When PrVOSe₂ [C2/m] (-1% equibiaxial strain in (001)) is calculated with PBEsol, the longest center-to-vertex distance in the V coordination polyhedron is 2.540 angstrom and the strain component in the direction normal to (001) is 0.736 %.
We ran PBE+U on Mn₂NiO₂F₅ [P1̄] and found that its lattice parameter a is 5.925 angstrom, its cell length b is 6.711 angstrom and its length of lattice vector c is 7.448 angstrom.